Simulation summary

## MgZnGeO4 (P4122)
r2SCAN results
rms displacement along one axis at 0 K (Mg): 0.048 Å
rms displacement along one axis at 0 K (Zn): 0.040 Å
rms displacement along one axis at 0 K (Ge): 0.033 Å
rms displacement along one axis at 0 K (O): 0.052 Å